DFT results

Q: What does r²SCAN with half a core hole give for a hydroxyl's O at interstitial H (charge +1) in non-crystalline InGaZnO4 formed by cooling at 270 kelvin per picosecond (remark: such values missed their lab check; a learned potential made the glass; some sites include a lasting rearrangement of the glass)?
A: The shift of the onset of the O K-edge absorption (relative to the same atom without the defect, mean over the 3 sites where it's bonded to 2 In and 1 Zn) is 2.17 eV, the shift of the onset of the O K-edge absorption (relative to the same atom without the defect, mean over the 3 sites where it's bonded to 1 In and 1 Ga) is 2.20 eV, the shift of the onset of the O K-edge absorption (relative to the same atom without the defect, mean over the 3 sites where it's bonded to 1 In, 1 Ga and 1 Zn) is 1.88 eV, the shift of the centroid of the O K-edge absorption (relative to the same atom without the defect, mean over 16 sites) is 1.46 eV, the shift of the centroid of the O K-edge absorption (relative to the same atom without the defect, lowest of 16 sites) is 0.82 eV and the shift of the centroid of the O K-edge absorption (relative to the same atom without the defect, highest of 16 sites) is 2.02 eV.